## gaseous CClBr3, name: tribromochloromethane
ωB97X-D3(BJ) results
C-Cl distance: 1.752 Å
C-Br distance (center to ligand): 1.923 Å
Br-C-Br angle: 109 degrees
Br-C-Cl angle: 110 degrees

## gas-phase transition structure for the formation of Si(OSiH<sub>3</sub>)<sub>3</sub>(OSiCl<sub>2</sub>(CH<sub>2</sub>CH<sub>2</sub>CH<sub>3</sub>)) and CH<sub>3</sub>Cl from SiCl<sub>3</sub>(CH<sub>2</sub>CH<sub>2</sub>CH<sub>3</sub>) and Si(OCH<sub>3</sub>)(OSiH<sub>3</sub>)<sub>3</sub>, singlet path; second reactant: a molecular model of a methoxy group; surface modeled: silica
ωB97X-D3(BJ) results
C-Cl distance (forming bond): 2.61 Å
C-Cl Mayer bond order (forming bond): 0.40